First-principles data

formula  space group  method  remark  Ca2SiS4–Ca2SiSe4 mixing energy (Ama2 endmembers as reference) [meV/atom]
monoclinic Ca2SiSe2S2  Cc, No. 9  r2SCAN+D3(BJ)  doubtful: it includes the strain energy of another functional's geometry  -6.875